First-principles data

crystal; space group; theory; E_form [eV atom⁻¹]
LiRu3Si2; P4/mmm, No. 123; DFT (r2SCAN); -0.37